First-principles data

Task: estimate the r2SCAN+U result for the VP2O7 (20-1) surface (C2/c, No. 15).
Answer: ionization energy 8.00 eV

Task: estimate the r2SCAN result for the ordered Cu3Ta0.5Nb0.5Se4 (100) surface (F-43m, No. 216).
Answer: ionization energy 4.72 eV

Task: estimate the r2SCAN+rVV10 result for the Nd2NI3 (20-1) surface (C2/m, No. 12) (remark: 4f levels left out).
Answer: ionization energy 6.11 eV

Task: estimate the r2SCAN result for the Lu12TaSb3O28 (101) surface (C2/m, No. 12).
Answer: ionization energy 6.14 eV

Task: estimate the r2SCAN result for the (100) surface of Ti2SnO6 (Pnnm).
Answer: ionization energy 7.98 eV

Task: estimate the r2SCAN result for the (112) surface of NaCaYCdF8 (I-4m2).
Answer: ionization energy 8.55 eV

Q: What does r2SCAN give for the Hg3SeS2 (100) surface (C2, No. 5)?
A: The ionization energy is 6.05 eV.

Task: estimate the r2SCAN+rVV10 result for the Ba3Te4O11 (01-1) surface (P-1, No. 2).
Answer: ionization energy 5.95 eV